First-principles data

Formula	Space group	System	Theory	Remark	Result
alpha-GeSe	-	Cr_i, using elemental reference phases for the atomic chemical potentials	hybrid DFT (HSE06)	a lower state may be missing; a hybrid suits this metal reservoir poorly; not checked against measurements	energy of formation for net charge +2 with the electron chemical potential at the VBM -0.55 eV; energy of formation for net charge +1 with the electron chemical potential at the VBM 0.07 eV; energy of formation for net charge -1 with the electron chemical potential at the VBM 2.36 eV
Al2SbAs	P-4m2	Si_i, alloy with ordered site occupancies, growth conditions best suited to forming the defect, μ_Si − μ_Si(elemental) = 0 eV	r2SCAN+rVV10 with HSE06 band edges	a lower state may be missing; not checked against measurements	energy of formation for net charge +2 with the electron chemical potential at the VBM 1.48 eV; energy of formation for net charge +1 with the electron chemical potential at the VBM 2.40 eV; energy of formation for net charge 0 with the electron chemical potential at the VBM 3.31 eV; ΔH_f (E_F = E_VBM + E_g/2) 2.81 eV
MgZn3Se4	P-43m	Gd_Zn, ordered alloy phase, chemical potential of gadolinium set to 0 eV and of zinc to 0 eV, measured from their elemental values	r2SCAN with HSE06 band edges	the guest's 4f shell is frozen; not checked against measurements	energy of formation for net charge +1 with the electron chemical potential at the VBM -3.33 eV; energy of formation for net charge -1 with the electron chemical potential at the VBM 2.43 eV; ΔH_f (E_F = E_VBM + E_g/2) -2.01 eV
InAl3P4	P-43m	Mg_i, alloy with ordered site occupancies, growth conditions best suited to forming the defect, μ_Mg − μ_Mg(elemental) = -0.87 eV	r2SCAN with HSE06 band edges	a lower state may be missing; the guest may have taken a host atom's site; not checked against measurements	energy of formation for net charge 0 with the electron chemical potential at the VBM 3.80 eV
Si2CN4	Aea2	Mn on Si's site, with chemical potentials relative to the elements of -1.38 eV for Mn and -2.98 eV for Si	r2SCAN with HSE06 band edges	a lower state may be missing; the host itself is unstable; the chemical potentials are unsure; an unsure finite-size correction; not checked against measurements	energy of formation for net charge +3 with the electron chemical potential at the VBM 1.76 eV
trigonal YOF	-	Au_i, growth conditions chosen to minimise the dopant's formation energy, Au chemical potential 0 eV referenced to the element	r2SCAN with HSE06 band edges	a lower state may be missing; the guest may have taken a host atom's site; not checked against measurements	energy of formation for net charge -1 with the electron chemical potential at the VBM 10.53 eV
zinc-blende ZnS	F-43m	interstitial Si, in the growth that favours it most, with chemical potentials relative to the elements of 0 eV for Si	r2SCAN with HSE06 band edges	a lower state may be missing; an unsure finite-size correction; not checked against measurements	energy of formation for net charge +3 with the electron chemical potential at the VBM 0.76 eV
c-In2O3	-	As_O, at the chemical-potential limit giving the lowest formation energy, Δμ(As) = 0 eV, Δμ(O) = -2.57 eV (elemental references)	r2SCAN with HSE06 band edges	an unsure finite-size correction; not checked against measurements	energy of formation for net charge +7 with the electron chemical potential at the VBM -6.70 eV; energy of formation for net charge +6 with the electron chemical potential at the VBM -5.45 eV; ΔH_f (E_F = E_VBM + E_g/2) 0.58 eV
MgZnSe2	P-4m2	N on Se's site, an ordered alloy, in the growth that favours it most, with chemical potentials relative to the elements of -1.03 eV for N and -1.66 eV for Se	r2SCAN+rVV10 with HSE06 band edges	not checked against measurements	energy of formation for net charge +3 with the electron chemical potential at the VBM 2.96 eV; energy of formation for net charge +2 with the electron chemical potential at the VBM 2.79 eV; energy of formation for net charge +1 with the electron chemical potential at the VBM 2.73 eV; energy of formation for net charge -1 with the electron chemical potential at the VBM 3.24 eV; ΔH_f (E_F = E_VBM + E_g/2) 1.77 eV
Mg3CdTe4	P-43m	Hf_Mg, ordered alloy, under the most favorable growth conditions for the defect, Δμ_Hf = -0.87 eV and Δμ_Mg = -1.02 eV relative to the elemental phases	r2SCAN+rVV10 with HSE06 band edges	not checked against measurements	energy of formation for net charge +2 with the electron chemical potential at the VBM -1.04 eV; energy of formation for net charge +1 with the electron chemical potential at the VBM 0.46 eV; energy of formation for net charge 0 with the electron chemical potential at the VBM 2.71 eV; energy of formation for net charge -1 with the electron chemical potential at the VBM 5.30 eV; energy of formation for net charge -2 with the electron chemical potential at the VBM 8.65 eV; ΔH_f (E_F = E_VBM + E_g/2) 1.72 eV
luzonite Ga3AlAs4	-	Na_Al, ordered alloy, under the most favorable growth conditions for the defect, Δμ_Na = -0.85 eV and Δμ_Al = -1.07 eV relative to the elemental phases	r2SCAN with HSE06 band edges + a polaron self-interaction correction	not checked against measurements	energy of formation for net charge -1 with the electron chemical potential at the VBM 3.00 eV; ΔH_f (E_F = E_VBM + E_g/2) 2.16 eV
MgZnO2	Pmc21	Bi on Mg's site, an ordered alloy, in the growth that favours it most, with chemical potentials relative to the elements of 0 eV for Bi and -3.81 eV for Mg	r2SCAN with HSE06 band edges	the host itself is unstable; the chemical potentials are unsure; not checked against measurements	energy of formation for net charge +1 with the electron chemical potential at the VBM -1.62 eV; ΔH_f (E_F = E_VBM + E_g/2) 0.31 eV
InAl3As4	P-43m	Fe_In, ordered alloy, under the most favorable growth conditions for the defect, Δμ_Fe = 0 eV and Δμ_In = -0.56 eV relative to the elemental phases	r2SCAN with HSE06 band edges	the defect may not keep this charge in a larger cell; not checked against measurements	energy of formation for net charge +2 with the electron chemical potential at the VBM 1.70 eV
Ga3AlP4	P-43m	Zn_Ga, ordered alloy, under the most favorable growth conditions for the defect, Δμ_Zn = -0.2 eV and Δμ_Ga = -0.65 eV relative to the elemental phases	r2SCAN with HSE06 band edges	not checked against measurements	energy of formation for net charge -1 with the electron chemical potential at the VBM 1.09 eV; ΔH_f (E_F = E_VBM + E_g/2) -0.05 eV
GaAl7N8	Cm	B_Al, ordered alloy, Wyckoff position 4b coordinated by 4 N atoms at 1.89 Å on average, in the growth limit that minimizes the defect formation energy, with B and Al chemical potentials of -1.45 and -1.96 eV referenced to the pure elements	r2SCAN with HSE06 band edges + a polaron self-interaction correction	not checked against measurements	energy of formation for net charge +1 with the electron chemical potential at the VBM 1.19 eV
Al7BN8	Cm	Ag_i, alloy with ordered site occupancies, growth conditions best suited to forming the defect, μ_Ag − μ_Ag(elemental) = 0 eV	r2SCAN with HSE06 band edges	a lower state may be missing; an unsure finite-size correction; not checked against measurements	energy of formation for net charge +5 with the electron chemical potential at the VBM 1.33 eV; energy of formation for net charge +4 with the electron chemical potential at the VBM 0.99 eV
WO3	P21/c	Re on W's site, with the pure elements as reservoirs	hybrid DFT (HSE06)	not converged with the cell's size; a lower state may be missing; a hybrid suits this metal reservoir poorly; not checked against measurements	energy of formation for net charge 0 with the electron chemical potential at the VBM 2.86 eV
Ge4SeS3	P-1	O_Se, ordered alloy, under the most favorable growth conditions for the defect, Δμ_O = -2.85 eV and Δμ_Se = -0.48 eV relative to the elemental phases	r2SCAN+rVV10 with HSE06 band edges	not checked against measurements	energy of formation for net charge 0 with the electron chemical potential at the VBM 0.94 eV; energy of formation for net charge -2 with the electron chemical potential at the VBM 4.07 eV; ΔH_f (E_F = E_VBM + E_g/2) 0.94 eV
zinc-blende BP	F-43m	Cr_B, at the chemical-potential limit giving the lowest formation energy, Δμ(Cr) = -0.51 eV, Δμ(B) = -0.33 eV (elemental references)	r2SCAN with HSE06 band edges	not checked against measurements	energy of formation for net charge +2 with the electron chemical potential at the VBM 3.71 eV; energy of formation for net charge +1 with the electron chemical potential at the VBM 2.97 eV; energy of formation for net charge 0 with the electron chemical potential at the VBM 3.99 eV; energy of formation for net charge -1 with the electron chemical potential at the VBM 5.74 eV; energy of formation for net charge -2 with the electron chemical potential at the VBM 8.40 eV; ΔH_f (E_F = E_VBM + E_g/2) 3.95 eV
alpha-As2Se3	-	Ca_As, at the 4e position coordinated by 3 Se atoms, mean bond length 2.42 Å, optimal growth conditions for incorporation, with Ca and As chemical potentials of -4.65 and -0.34 eV referenced to the pure elements	r2SCAN+rVV10 with HSE06 band edges	not checked against measurements	energy of formation for net charge +3 with the electron chemical potential at the VBM 0.63 eV; energy of formation for net charge +1 with the electron chemical potential at the VBM 0.74 eV; energy of formation for net charge -1 with the electron chemical potential at the VBM 2.25 eV; ΔH_f (E_F = E_VBM + E_g/2) 1.26 eV
cubic CdTe	-	Sb_Te, at the chemical-potential limit giving the lowest formation energy, Δμ(Sb) = 0 eV, Δμ(Te) = -0.87 eV (elemental references)	r2SCAN+rVV10 with HSE06 band edges	not checked against measurements	energy of formation for net charge +1 with the electron chemical potential at the VBM 1.10 eV; energy of formation for net charge -1 with the electron chemical potential at the VBM 1.48 eV; ΔH_f (E_F = E_VBM + E_g/2) 0.69 eV